Computed values

Cl on the Si site at the tetragonal MoSi2(110)/O-terminated α-quartz SiO2(0001) coincidence interface, one solute atom per 1.59 nm², matched at 9:7 surface cells, rotated by 19°, SiO2 strained by 4.4% and 4%
functional: PBEsol
remark: not checked against measurements; an idealized interface, with no sites tried inside the SiO2; the partner has distorted; the solute relaxes over 1 Å off that site
segregation energy at the most stable site, relative to a substitutional site in bulk MoSi2 (negative = favorable segregation): -3.49 eV

amorphous ternary oxide containing indium and zinc in a mole ratio of 1 to 3, Zn atom (neighbours O at 1.95, 2.00, 2.14 and 2.19 Å; H at 1.65 Å; nearest metal Zn at 2.79 Å; 1.65 Å from the defect) at interstitial H (charge -1; as H on metal; nearest metals Zn at 1.7 Å, Zn at 1.8 Å, Zn at 2.4 Å, Zn at 3.0 Å and Zn at 3.3 Å)
functional: r2SCAN
remark: not checked against measurements; a learned potential made the glass; it may ionize in a larger cell; usually not the lowest form at this charge; without the cell's charged background, about 0.2 eV higher per unit of positive charge; with the core hole its sign may differ
initial-state ΔBE(Zn 1s) vs. the Zn mean in the defect-free film: -0.49 eV
initial-state ΔBE(Zn 1s) vs. the same atom without the defect: -0.31 eV

an O vacancy with added H near the interface of amorphous ZrO2 on amorphous Al2O3, 0.1 Å into the amorphous Al2O3 from interface 1
functional: HSE06
remark: one site in one model; not checked against measurements
binding energy of H relative to a free H atom (positive if bound), charge state +1 before and after binding: 3.56 eV
binding energy of H relative to a free H atom (positive if bound), charge state 0 before and after binding: 2.48 eV

diffusion of the pair of substitutional O and a vacancy on N sites along the Σ13 (510)[001] symmetric tilt grain boundary in rock-salt TiN
functional: RPBE
remark: not checked against measurements
migration energy along [001]: 2.23 eV
migration energy along [1-50]: 3.03 eV
minimum migration barrier over directions, relative to the bulk value: -0.78 eV
migration barrier in the easiest direction minus the bulk's, plus the segregation energy: -1.18 eV

first-formed intermediate in the aqueous reaction of HF2⁻ with the SiO2 model cluster SiF3-OSiH3 that breaks the silicon–oxygen bond, no further explicit waters, etchant at 1 mol/L, associative path; at this point: adduct
functional: ωB97M-V/SMD//B3LYP-D4
Wiberg bond index (WBI) for the Si-O bond to the departing group: 0.64
IAO net charge q(Si) of the central atom: 2.06 e
leaving O atom charge (IAO): -0.99 e

Sb_2O≡Ga• centre near the interface of Al2O3 on Ga-terminated GaSb(001), 0.2 Å into the GaSb from interface 1, the upper cation-terminated (001) face of GaSb against Al2O3, total charge 0, reaction: Ga• + H2O → Ga-OH + H
functional: HSE06 + transition-state theory with a kT/h prefactor
remark: one path at one site in one model; the released atom ends up bonded, not free; more than one step, with one saddle converged; the reactants have a lower arrangement; not checked against measurements
log₁₀ of the forward reaction rate (s⁻¹) including zero-point energy at 125 °C: 8.7
log₁₀ of the forward reaction rate (s⁻¹) including zero-point energy at 400 °C: 10.7

hydroxylated monoclinic HfO2(-111), with 2.3 terminal OH and 2.3 bridging OH per nm², C atom (bonded to O and 3 C; one of 4 alike) of intact adsorbed Hf(OtBu)4, coverage 0.57 per nm²
functional: r2SCAN ΔSCF on r2SCAN+rVV10 geometries
remark: not checked against measurements
core-level C 1s binding-energy shift (relative to C bonded to O and 3 C in gaseous Hf(OtBu)4): -0.34 eV
initial-state part of the C 1s shift (relative to C bonded to O and 3 C in gaseous Hf(OtBu)4): 0.76 eV
final-state (screening) part of the C 1s shift (relative to C bonded to O and 3 C in gaseous Hf(OtBu)4): -1.10 eV

amorphous Ga-Zn oxide (Ga:Zn = 2:1), Zn atom (bonded to 4 O; 3.07 Å from the defect) at interstitial H (charge -1; as a hydroxyl; nearest metals Ga at 2.4 Å, Zn at 2.5 Å, Zn at 3.1 Å, Ga at 3.1 Å and Zn at 3.2 Å)
functional: HSE06 on r2SCAN geometries
remark: such values missed their lab check; a learned potential made the glass; it may ionize in a larger cell; metals trap two of the electrons; the sign means little, as η is near 1
⁶⁷Zn quadrupole coupling C_Q (eQV_zz/h): 24.1 MHz

gas-phase protolysis NiCp(NO) + N2H4 → Ni(NH2NH)(NO) + CpH
functional: transition-state theory with Eckart tunneling on r2SCAN-D4//ωB97X-D3(BJ)
remark: the same calculation in ωB97M-V missed its lab check on rates; spin-contaminated
log10 k_HPL at 100 °C (k in cm³/molecule/s): -29.8
log10 k_HPL at 200 °C (k in cm³/molecule/s): -26.2
log10 k_HPL at 300 °C (k in cm³/molecule/s): -23.8
log10 k_HPL at 400 °C (k in cm³/molecule/s): -22.2

2H-tungsten diselenide, Ti_W center, net spin 0 μB at charge 0 and 1 μB at charge -1
functional: DD-r2SCAN
remark: the spin is unsure; such barriers missed their lab check, and real ones can be far lower
hole capture barrier from Marcus theory (initial charge state -1): 1.31 eV

SiCl4* → SiCl3* + Cl* on Ni/Si-terminated NiSi(111) with 1.3 iPr-amd per nm², 1.54 nm² cell, iPr-amd: N,N'-diisopropylacetamidinate
functional: rev-vdW-DF2
remark: this method missed its lab check on clean surfaces' barriers; DFT didn't follow the whole path; the clean surface's cell may differ in width
transition-state destabilisation relative to the clean surface, both energies referenced to the gas (positive = less stable): -0.07 eV

gas-phase dissociative ionization e⁻ + W(O)Et4 → W(O)Et3 + C2H5⁺ + 2 e⁻
functional: r2SCAN-D4//ωB97X-D3(BJ)
remark: not checked against measurements
0 K thermochemical limit for the reaction: 9.99 eV